First-principles data

## acetic acid adsorbed on bare monoclinic HfO2(-111), coverage 0.76 × 10¹⁴ cm⁻², molecular state
r2SCAN+rVV10 results
remark: at best metastable, as a reacted form is lower in r2SCAN+rVV10
shortest bond length between an O atom of the adsorbate and an Hf atom of the surface: 2.10 Å
shortest bond length between an C atom of the adsorbate and an O atom of the surface: 1.40 Å
largest Δr(C–O) upon adsorption: 0.198 Å
largest C-C bond length change upon adsorption: 0.011 Å
largest Δr(C–H) upon adsorption: 0.006 Å